Computed values

Task: estimate the r2SCANh result for Cu2Ga2TeSe3 (space group C2) (remark: doubtful: it includes the strain energy of another functional's geometry).
Answer: excess enthalpy over a mechanical mixture of I-42d CuGaSe₂ and I-42d CuGaTe₂ 14.11 meV atom⁻¹